- Cl-covered Ge(110), reaction GeH4(g) + Cl* → H* + GeH3Cl(g) (exchange with a surface group; the two bonds swap partners) at a surface Ge atom, 1.36 nm² cell: RPBE//r2SCAN+rVV10 (remark: not checked against measurements; includes a rearrangement after desorption; includes the strain of a crowded layer) energy needed to release the adsorbed product into the gas phase -2.37 eV
- monoclinic HfO2 (space group P21/c, No. 14), point defect Fe_i, charge +2, spin 2, about Ci symmetry, nucleus: Fe with 4 O at 1.94 to 1.98 Å and 2 Hf at 2.54 Å, part of the defect and with the most spin: PBEsol on HSE06 geometries (remark: transition-metal guests' couplings missed their lab check; the orbital term is left out, and may be large) isotropic component of the ⁵⁷Fe A tensor -6.79 MHz, axial component T of the ⁵⁷Fe hyperfine tensor (A∥ = a_iso + 2T) -4.75 MHz
- α-cristobalite SiO2(101) with 4.9 single silanols per nm², band of the scissor of NH2 bonded to Hf and N (one mode per cell) at the reacting site after the step O-HfCl3* + N2H4 → O-HfCl2(NHNH2)* + HCl (earlier: HfCl4 binds at O-H and loses Cl as HCl), 1.6 nm² cell: rev-vdW-DF2 (remark: such values missed their lab check in r2SCAN+rVV10; the product may have lower forms) harmonic vibrational frequency 1583 1/cm
- alpha-Al2O3 (space group R-3c), Ge on Al's site next to a vacancy of O, charge -2, spin 1/2, about C1 symmetry, nucleus: Al with 5 O at 1.84 to 2.03 Å, 2.68 Å from the atom with the most spin: r2SCAN on HSE06 geometries (remark: the isotropic part lacks core polarization) a_iso(²⁷Al) 70.7 MHz, ²⁷Al dipolar hyperfine coupling b (A_∥ = a_iso + 2b) 5.59 MHz
- gaseous Nb(NMe2)3⁻, quartet, anion of: tris(dimethylamido)niobium: PBE0-D3(BJ)//ωB97X-D3(BJ) (remark: a ground state's spin is unsure) ΔE_el(quartet → doublet) 0.18 eV
- gas-phase reaction Hf(CH3)2Cp2 + SiH3NHSiH3 → Hf(N(SiH3)2)(CH3)2Cp + CpH, second reactant: a molecular model of an imide bridge; surface modeled: silicon nitride: PW6B95-D3(BJ)//ωB97X-D3(BJ) (remark: not checked against measurements) activation enthalpy at 298 K relative to the separated reactants on the singlet surface 123.2 kJ mol⁻¹
- amorphous InGaZnO4 of low density (5.24 g/cm³), In atom (bonded to 6 O; 2.69 Å from the defect) at an O vacancy (charge +2; the missing O was bonded to 1 In and 2 Ga; nearest metals Ga at 1.9 Å, Ga at 2.2 Å, In at 2.7 Å, Ga at 3.2 Å and Zn at 3.5 Å): LAK on r2SCAN geometries (remark: such values missed their lab check, which had only other elements; a learned potential made the glass) ¹¹⁵In quadrupole coupling C_Q (eQV_zz/h) 312 MHz
- (Lu, Ta)-codoped t-ZrO2 (P42/nmc) with dopants on 3.12% and 3.12% of cation sites, respectively, σ = 0, single SQS configuration, Zr30LuTaO64: DFT-PBEsol (remark: the same calculation in r2SCAN+rVV10 missed its lab check; functionals disagree widely) mean strain-clamped static permittivity, electronic plus ionic 59.5, lowest eigenvalue of the clamped static dielectric tensor 20.3, intermediate principal static κ at fixed strain 76.5, highest principal static relative permittivity at constant strain 81.7
- the reaction cyclo[C(C(C)(CH3))CHCHC(C)CHCH]* → cyclo[C(C(C)(CH3))CHCC(C)CHCH]* + H* on Ru(10-11): optB88-vdW//rev-vdW-DF2 (remark: the same calculation in rev-vdW-DF2 missed its lab check) activation energy from the adsorbed reactant 0.78 eV
- the aqueous cleavage of the Si-N bond of Si(NH2)3-N(SiH3)2 (a cluster model of silicon nitride) by HF with acetic acid, 3 further explicit waters, etchant at 1 mol/L, its parts already together, associative path: ωB97M-V/C-PCM//B3LYP-D4 (remark: this method missed its lab check) G_rel of the reactant complex (RC) at 25 °C, with the infinitely separated reactants set to zero 10.5 kJ mol⁻¹, Gibbs free energy of the first transition state (Si-F bond formation) relative to the separated reactants at 25 °C 19.0 kJ mol⁻¹, relative free energy ΔG of the adduct IM1 at 25 °C (separated reactants taken as zero) -34.1 kJ mol⁻¹, G(INT2, adduct) − G(separated reactants) at 25 °C -48.2 kJ mol⁻¹, Gibbs free energy of TS3 (Si-O bond formation) relative to the separated reactants at 25 °C -19.1 kJ mol⁻¹, relative Gibbs energy of intermediate 3 (adduct, 25 °C, separated reactants = 0) -37.4 kJ mol⁻¹
- rutile SnO2(110), hydroxylated with 4.7 terminal OH/nm² and 4.7 bridging OH/nm², reaction O-H* + MoO2Cl2 → O-MoO2Cl* + HCl (first ligand exchange), slab model with a 1.29 nm² lateral cell: transition-state theory on r2SCAN+rVV10 (remark: this method missed its lab check on barriers; sensitive to the slab's thickness) log10 r (r in s⁻¹ per free site), from the gas phase at 1 Torr and 200 °C 4.1, log10 r (r in s⁻¹ per free site), from the gas phase at 1 Torr and 300 °C 3.5, log10 r (r in s⁻¹ per free site), from the gas phase at 1 Torr and 400 °C 3.1, base-10 logarithm of the rate constant (s⁻¹) at 100 °C, with the adsorbed state as the initial state 4.9, base-10 logarithm of the rate constant (s⁻¹) at 200 °C, with the adsorbed state as the initial state 6.8, base-10 logarithm of the rate constant (s⁻¹) at 300 °C, with the adsorbed state as the initial state 8.0
- reaction TiHCpCl2* + H* → TiCpCl2* + H2* on Al-terminated γ-TiAl(110): optB88-vdW//rev-vdW-DF2 (remark: the same calculation in rev-vdW-DF2 missed its lab check; only an estimate, as no saddle converged) reaction barrier referenced to the separately adsorbed reactants 1.10 eV
- the reaction Mo(NH)Cl4* → Mo(HCl)NCl3* on Mo/N-terminated β-Mo2N(001): harmonic transition-state theory on optB88-vdW//rev-vdW-DF2 (remark: the same calculation in rev-vdW-DF2 missed its lab check on barriers; no saddle was found on the path) log10 k_fwd (s⁻¹) at 200 °C -1.0, log10 k_fwd (s⁻¹) at 300 °C 1.9, log10 k_fwd (s⁻¹) at 400 °C 3.9
- gaseous P(NH2)⁻, doublet, anion of: amidophosphorus: ωB97X-D3(BJ) zero-point energy E_ZP 0.672 eV
- pair of neutral H and Ag atoms in vacuum, lowest state found, E_int/V_nn, with V_nn the nuclear repulsion energy: scalar-relativistic r2SCAN (remark: not checked against measurements) Coulomb screening function at an internuclear distance of 0.6 Å 0.0500, Coulomb screening function at an internuclear distance of 0.7 Å 0.0320, Coulomb screening function at an internuclear distance of 0.8 Å 0.0202, Coulomb screening function at an internuclear distance of 0.9 Å 0.0120, Coulomb screening function at an internuclear distance of 1 Å 0.00624, Coulomb screening function at an internuclear distance of 1.1 Å 0.00211
- Rh (space group Fm-3m), randomly placed interstitial N atoms, 5.8 per 100 lattice sites: DFT-PBEsol RMS atomic displacement from lattice sites 0.07 Å, largest principal strain against the perfect crystal at equal volume (in any cell, uncertain by up to 2 points) 0.1 %, average number of rhodium atoms coordinating an interstitial 6
- amorphous Ga2O3, Ga atom (bonded to 5 O at 1.85 to 1.97 Å), non-defective cell, melt-quench realization 2: DFT-r2SCAN (remark: such values missed their lab check; a learned potential made the glass) nuclear quadrupole coupling constant C_Q of ⁷¹Ga -5.3 MHz, quadrupole asymmetry parameter η 0.52
- solid-phase BF3, P-1 molecular crystal with 8 formula units in the primitive unit cell: rev-vdW-DF2 (remark: this method missed its lab check on differences between like compounds) zero-point energy change on sublimation -2.1 kJ mol⁻¹
- F-terminated Si0.5Ge0.5(100)-(2×1) surface with one F per dimer atom, etch step (*Si)GeF3 + *Si-F → *Si + *Si + GeF4(g) (GeF4 leaving, with a neighbour's F; once the site has reacted with 2 F2), initial Ge site coordination: 3 F at 1.70/1.74/1.75 Å + 1 Si at 2.38 Å, A_cell = 1.22 nm²: RPBE//r2SCAN+rVV10 (remark: not checked against measurements; one random arrangement of the alloy; other bonds change too) ΔE_rxn (to adsorbed products) 1.31 eV
- pair of neutral Rh and Tl atoms in vacuum, lowest-energy spin-unrestricted solution found: scalar-relativistic PBE0 (remark: unlike r2SCAN's) net number of unpaired electrons at 1 Å 0.00
- CH3CHNCH3 on the Al/Sc-terminated (111) surface of Al3Sc: detailed balance with unit sticking on rev-vdW-DF2 (remark: this method missed its lab check on binding energies) log10 of the rate constant for desorption in s⁻¹ at 200 °C -0.1, log10 of the rate constant for desorption in s⁻¹ at 300 °C 3.0, log10 of the rate constant for desorption in s⁻¹ at 400 °C 5.2
- gaseous Ti(OtBu)2⁻, doublet, anion of: bis(tert-butoxo)titanium: PBE0-D3(BJ)//ωB97X-D3(BJ) ΔE_elec (quartet − doublet) 0.38 eV
- H3O⁺-mediated Si–N hydrolysis in the SiN_x cluster model Si(NHSiH3)2(OH)-NHSiH3 in aqueous acid, microsolvated by 3 extra waters, 1 mol/L etchant, associative route: DLPNO-CCSD(T)/CBS//B3LYP-D4 plus ωB97M-V/SMD solvation (remark: this method missed its lab check) G_rel of the reactant complex (RC) at 25 °C, with the infinitely separated reactants set to zero 20.5 kJ mol⁻¹, Gibbs free energy of the first transition state (Si-O bond formation) relative to the separated reactants at 25 °C 49.5 kJ mol⁻¹, free energy ΔG of the reaction intermediate referenced to infinitely separated reactants (adduct, 25 °C) 40.3 kJ mol⁻¹, free energy of the second transition state (Si–N bond breaking) relative to the isolated reactants at 25 °C 46.6 kJ mol⁻¹, Gibbs free energy of the product complex relative to the separated reactants at 25 °C -28.3 kJ mol⁻¹
- silicon-rich amorphous SiN:H containing 13 at.% hydrogen (modeled as Si52N56H16), reaction Si-H + HF → Si-F + H2 of one molecule with one Si-H bond, for one typical Si–H bond of length 1.47 Å, with Si bound to 1 H and 3 N and the departing H bound to 1 Si: PBE0-D3(BJ) on r2SCAN+rVV10 geometries (remark: the same calculation in r2SCAN+rVV10 missed its lab check on reaction energies; the glass is a bond-switching model) energy change on reaction (starting from the free gas and the empty glass, by-product lost to the gas phase, negative if energetically favoured) -1.20 eV
- 4H-SiC (space group P63mc), B on C's site next to interstitial C, 4H polytype, charge 0, spin 1/2, on the quasi-cubic site of C, about Cs symmetry, nucleus: Si with 4 C at 1.91 to 1.94 Å, 2.49 Å from the atom with the most spin: PBEsol on HSE06 geometries (remark: this charge is never the stable one; the isotropic part lacks core polarization) ²⁹Si isotropic hyperfine coupling constant -2.41 MHz, b(²⁹Si) (A∥ = a + 2b) -3.26 MHz
- a-Ta2O5 (4.7 OH/nm²), reaction O-H* + MoOCl4 → O-MoCl4(OH)*, 1.27 nm² supercell, gas pressure 10 Pa: transition-state theory on rev-vdW-DF2//r2SCAN+rVV10 (remark: this method missed its lab check on sticking probabilities; includes a surface proton's move; one patch of a glass that a learned potential made; the product can fall back, so it assumes a further step that takes 1 s; the slab has a lower form; with estimated vibrations) log10 of net reaction events per site per second at 150 °C, disregarding competing reactions -7.8, log10 of net reaction events per site per second at 250 °C, disregarding competing reactions -6.9, log10 of net reaction events per site per second at 350 °C, disregarding competing reactions -7.9, log10 of net reaction events per site per second at 450 °C, disregarding competing reactions -8.7
- amorphous oxide with a metal composition of In:Ga:Zn = 2:1:1, Ga atom (bonded to 4 O; 2.61 Å from the defect) at an O vacancy holding one H (charge -1; as H on metal; the missing O was bonded to 2 Ga and 1 Zn; nearest metals Ga at 1.7 Å, Ga at 1.9 Å, Zn at 2.4 Å, Ga at 2.6 Å and Ga at 3.7 Å): DFT-r2SCAN (remark: such values missed their lab check; a learned potential made the glass; the structure isn't a minimum in HSE06; metals trap two of the electrons, and in HSE06 such forms are almost never as stable as charge +1) nuclear quadrupole coupling constant C_Q of ⁷¹Ga -16.7 MHz, quadrupole asymmetry parameter η 0.72
- pseudomorphic Ir on Rh(111), 3 monolayers: r2SCAN+rVV10 (remark: the slab's magnetism may be an artefact) work function (WF) 5.62 eV, closest film–substrate contact to Rh, first film layer 2.70 Å, mean Bader charge per first-layer atom -0.04 e, magnitude of the topmost atomic layer's Hirshfeld magnetic moment per atom (spin only) 0.00 μB, E_d − E_F of the surface layer -2.41 eV
- cubic BP, point defect F_P, chemical potentials referenced to the elemental phases: DFT-HSE06 (remark: not checked against measurements) defect formation energy E^f for a mid-gap Fermi level 2.34 eV, q minimizing the formation energy E_f(q) at E_F = E_g/2 above the VBM 0.00 e, formation energy at the VBM for charge state +1 1.54 eV, formation energy at the VBM for charge state 0 2.34 eV, formation energy at the VBM for charge state -1 4.11 eV
- stepped Ir(211) with one Ir atom at a depth of 2.2 Å replaced by C, C displaced from the lattice site after relaxation: RPBE on rescaled rev-vdW-DF2 geometries (remark: the same calculation in rev-vdW-DF2 missed its lab check on pure metals) substitution energy of C for Ir (C referenced to gas-phase CH4 minus 2 H2, Ir to solid Ir) 2.13 eV, segregation energy relative to the equivalent site 4.6 Å below the surface (negative if this site is favored) -2.19 eV
- gaseous CuCp(py), name: (cyclopentadienyl)(pyridine)copper: ωB97X-D3(BJ) stockholder (Hirshfeld) charge on Cu 0.32 e, cyclopentadienyl Hirshfeld charge q(Cp) -0.49 e, Hirshfeld charge on the pyridine ligand 0.17 e
- Sr2Pt2Cd (space group Immm), r2SCAN structure, axes a < b < c: DFT-PBEsol areal ballistic conductance for transport normal to the (111) plane 0.502 ×10¹⁵ S/m²